At the DFT-PBE level, a (010)-oriented surface of YRh [Cmcm] shows a specific surface energy of 0.97 J/m^2.